| Formula | Symmetry | Case | Method | Ionization potential [eV] |
|---|---|---|---|---|
| Ca2CdSb2 | Pnma | (100) surface, 10.7 Å film | HSE03 | 3.4 |
| CdClI | P21/m | atomically thin sheet, 2 layers | PBEsol+D3 | 6.4 |
| Li4OBr2 | I4/mmm | (1 0 0) surface, 7.8 Å film | r2SCAN+D3(BJ)-ATM | 6.0 |
| BiInS2 | P21/m | (0 1 0) surface, 11.1 Å film | DFT-r2SCAN | 5.3 |